We ran DFT (PBEsol) on TaRh (space group P4/mmm) and found that its directionally averaged resistivity–mean free path product is 6.157 10⁻¹⁶ Ω m², its product of resistivity and electron mean free path in the ab plane is 6.216 10⁻¹⁶ Ω m², its ρλ along the c-axis is 6.043 10⁻¹⁶ Ω m², its Poisson's ratio (Voigt–Reuss–Hill average) is 0.338, its longitudinal sound velocity v_l (polycrystalline) is 5.030 km/s and its transverse sound velocity v_t of the polycrystalline aggregate is 2.491 km/s. We ran HSE06+D3(BJ) on Se2S (space group C2) (+2.4% biaxial strain in the (010) plane, other dimensions held) and found that its calculated band gap is 1.91 eV. We ran DFT (LDA) on ScMnFe2Co2 (space group Imm2) and found that its net magnetization is 1.71 μB per atom. When In₂Al₂N₃P (space group C2, No. 5) is calculated with DFT (PBEsol), the calculated band gap is 0.41 eV. When AgCuS (space group P6₃/mmc, No. 194) is calculated with vdW-DF-cx (remark: doubtful: it relaxed to a cell whose proportions differ from the given one's by over 8%), the lowest q = 0 optical phonon frequency ν_opt (minus sign if imaginary) is 46.85 cm-1. When Sr₂GaAuN (space group P4/mmm, No. 123) is calculated with DFT (PBEsol), the E_form is -0.51 eV/atom. We ran r2SCAN+D3(BJ) on Sb₂S₂Se (space group R-3m, No. 166) (at 1.5 GPa) and found that its cell length a is 3.907 Å, its cell parameter along the c axis is 27.52 Å, its mass per unit volume is 5.294 g/cm^3, its avg. NN distance r_NN is 2.717 Å, its shortest Se–X distance (X in the first shell) is 2.956 Å and its maximum distance from Se to its first-shell neighbors is 2.956 Å. When Zr₂SSe₂Te (space group Cm, No. 8) (-0.5% uniaxial strain along [010]) is calculated with r2SCAN+D3(BJ), the volume per atom is 26.6 Å³ per atom. When Hf₂TiMoN₄ (space group P2/m, No. 10) is calculated with r2SCAN+SOC, the calculated band gap is 0.00 eV. We ran HSEsol on Mo2Sn3Pb (space group Fmm2) and found that its calculated band gap is 0.00 eV. We ran DFT (PBEsol) on Rb₂TeCl₂Br₄ (space group I4/m, No. 87) and found that its lowest q = 0 optical phonon frequency ν_opt (minus sign if imaginary) is -26.47 cm-1. When ordered Ga₀.₂Al₀.₈N (space group I-4, No. 82) is calculated with hybrid DFT (HSE06), the E_form is -1.30 eV/atom.